{"compound": "reaction HI* → H* + I* on Ru(0001) precovered with 1.9 (MeCp) per nm²", "system": "lateral cell area: 1.59 nm²", "method": "RPBE//rev-vdW-DF2", "remark": "any barrier to entering the layer is left out", "energy of the transition state relative to the gas-phase reactant [eV]": 0.18}
{"compound": "the reaction HCOOH* → COOH* + H* on Mo(110) precovered with 10.7 CO per nm²", "system": "1.12 nm² cell", "method": "RPBE//rev-vdW-DF2", "remark": "the barrier may be too high, as the path starts above the reactants' lowest state; any barrier to entering the layer is left out", "energy of the transition state relative to the gas-phase reactant [eV]": 1.84}
{"compound": "reaction N2H4* → 2 NH2* on Ir(211) precovered with 1.6 hfac per nm²", "system": "1.82 nm² cell, hfac: hexafluoroacetylacetonate", "method": "RPBE//rev-vdW-DF2", "remark": "any barrier to entering the layer is left out", "energy of the transition state relative to the gas-phase reactant [eV]": -1.66}
{"compound": "the reaction Rh(C2H4)2(acac)* → Rh(C2H4)(acac)* + C2H4* on Rh(111) precovered with 15.9 Zn per nm²", "system": "1.57 nm² cell, acac: acetylacetonate", "method": "RPBE//rev-vdW-DF2", "energy of the transition state relative to the gas-phase reactant [eV]": 1.73}
{"compound": "reaction AlH3(N(CH3)3)* → AlH3* + N(CH3)3* on Al/Sc-terminated Al3Sc(111) precovered with 2.5 (MeCp) per nm²", "system": "lateral cell area: 2.03 nm²", "method": "r2SCAN+rVV10//rev-vdW-DF2", "remark": "the same calculation in rev-vdW-DF2 missed its lab check on clean surfaces' barriers; the surface itself rearranges; the layer rearranges into a higher form than its reference, and a lower one may exist; may include a further rebuilding of the surface", "energy of the transition state relative to the gas-phase reactant [eV]": -0.36}
{"compound": "the reaction SiH4* → SiH3* + H* on Si-terminated CoSi2(111) precovered with 9.9 Cl per nm²", "system": "1.12 nm² cell", "method": "optB88-vdW//rev-vdW-DF2", "remark": "the same calculation in rev-vdW-DF2 missed its lab check on clean surfaces' barriers; the layer has a lower arrangement that the search missed; the surface itself rearranges; the layer rearranges into a higher form than its reference, and a lower one may exist; may include a further rebuilding of the surface", "energy of the transition state relative to the gas-phase reactant [eV]": 0.94}